Q: What does G0W0@r2SCAN, before the exciton give for KAs4O6Cl (space group P6/mmm)?
A: The computed band gap by G0W0, before the exciton is 5.67 eV.